Ti<sub>5</sub>CN<sub>4</sub> (I4/m, #87), at the lattice parameters of Hf<sub>5</sub>CN<sub>4</sub>
functional: PBE
density of states within about 0.2 eV of the Fermi energy: 0.454 states/eV per atom

LaRu<sub>3</sub>Si<sub>2</sub> (P6/mmm, #191)
functional: PBE
density of states within about 0.2 eV of the Fermi energy: 1.001 states/eV per atom

HfZrTiN<sub>3</sub> (P3m1, #156)
functional: PBEsol
density of states within about 0.2 eV of the Fermi energy: 0.350 states/eV per atom

TaAs (P-6m2, #187), +3% biaxial strain parallel to (0001)
functional: PBE
density of states within about 0.2 eV of the Fermi energy: 0.176 states/eV per atom
mean carrier speed at the Fermi energy: 3.649 10⁵ m/s
elastic strain energy: 21.82 meV/atom
mean in-plane normal stress in the tension-positive convention: 6.437 GPa

CdZn3B (P6/mmm), at 6 GPa
functional: BLYP
remark: doubtful
density of states within about 0.2 eV of the Fermi energy: 0.271 states/eV per atom

Au (Fm-3m, #225), 5 GPa
functional: r2SCAN
density of states within about 0.2 eV of the Fermi energy: 0.266 states/eV per atom
mean carrier speed at the Fermi energy: 14.35 10⁵ m/s

PdFe<sub>2</sub> (Immm, #71)
functional: r2SCAN
density of states within about 0.2 eV of the Fermi energy: 0.716 states/eV per atom
mean carrier speed at the Fermi energy: 4.087 10⁵ m/s
electron spin polarization in an energy window around E<sub>F</sub>: -66.94 %
highest spin moment of any atom: 2.994 μ_B

alpha-W
functional: PBEsol
remark: doubtful
density of states within about 0.2 eV of the Fermi energy: 0.467 states/eV per atom

Fe<sub>3</sub>Pd<sub>2</sub> (I4/mmm, #139)
functional: LDA (VWN)
density of states within about 0.2 eV of the Fermi energy: 0.828 states/eV per atom
electron spin polarization in an energy window around E<sub>F</sub>: -62.45 %
highest spin moment of any atom: 2.832 μ_B

Ga<sub>3</sub>SbBi<sub>2</sub> (P3m1, #156), at the lattice parameters of In<sub>3</sub>SbBi<sub>2</sub>
functional: PW91+SOC
density of states within about 0.2 eV of the Fermi energy: 0.150 states/eV per atom

Li2PdIn (F-43m), on the lattice of Li2PdAl
functional: PBEsol
density of states within about 0.2 eV of the Fermi energy: 0.330 states/eV per atom
mean carrier speed at the Fermi energy: 9.642 10⁵ m/s
directionally averaged bare plasma frequency: 7.846 eV
directionally averaged resistivity–mean free path product: 8.078 10⁻¹⁶ Ω m²

Li<sub>2</sub>AlPTe (P4/mmm, #123), at the lattice parameters of Li<sub>2</sub>GaPTe
functional: r2SCAN
density of states within about 0.2 eV of the Fermi energy: 0.175 states/eV per atom